Computed values

At the r2SCAN level, the (001) surface of MnPd4 (space group I4/m) shows a surface energy per unit area of 1.7 J/m².

According to r2SCAN, Bi2FeO6 (space group #15) has a shear modulus of 30 GPa and a Young's modulus of 79 GPa.

According to r²SCAN+rVV10, Tl3TaSe4 (space group #217) has a shear modulus of 8 GPa and a Young's modulus of 21 GPa.

Measurements on Mn2GeO4 (Pnma) find a density of 4.82 g/cm³ (α, olivine type, X-ray density). At the r²SCAN+U level, olivine Mn2GeO4 shows a density of 4.78 g/cm3 and a decomposition energy (negative if stable) of -23 meV atom⁻¹.

At the r2SCAN level, Sc2FeSi2 (space group #12) shows a shear modulus of 79 GPa and a Young's modulus of 191 GPa.

At the PBEsol level, TaMoN (space group P4/nmm) shows a shear modulus of 183 GPa and a Young's modulus of 463 GPa.

At the r²SCAN+U+rVV10 level, Cu5FeO8 (space group F-43m) shows an incompressibility of 192 GPa.

According to r2SCAN, Ti2VIn (space group P4/mmm) has a density of 6.24 g/cm3, a decomposition energy (negative if stable) of -21 meV atom⁻¹, an E_coh per atom of 4.30 eV atom⁻¹ and a D(E_F) of 0.67 per eV per atom.